{"formula": "TlHPbF6", "sg": "P1", "xc": "SevenNet-0 (machine-learned potential)", "lowest zone-centre optic mode frequency (negative when imaginary) [cm-1]": 36.21}
{"formula": "Ag₂CdSiS₄", "sg": "Pmn2₁", "case": "(010)-plane biaxial strain: +1.6%", "xc": "PBEsol", "lowest zone-centre optic mode frequency (negative when imaginary) [cm-1]": 34.25}